Simulation summary

Task: estimate the r2SCAN+rVV10 result for monoclinic Ta<sub>2</sub>O<sub>5</sub> [C2/m].
Answer: net moment 0.00 μB/atom

Task: estimate the r2SCAN+rVV10 result for 1T'-TaTe<sub>2</sub> [C2/m].
Answer: net moment 0.00 μB/atom